Computed values

| Crystal | Space group | System | Theory | Length of the most stretched Si–O bond at 24% biaxial strain [Å] | Length of the most stretched Si–O bond at 26% biaxial strain [Å] | Length of the most stretched Si–O bond at 28% biaxial strain [Å] | Length of the most stretched Si–O bond at 30% biaxial strain [Å] | Length of the most stretched Si–O bond at 32% biaxial strain [Å] |
|---|---|---|---|---|---|---|---|---|
| trigonal SiO₂ | P3₁21, No. 152 | alpha-quartz lattice, isotropic in-plane tensile strain on (0001), stress-free in the perpendicular direction | DFT (r2SCAN) | 1.696 | 1.709 | 1.725 | 1.743 | 1.761 |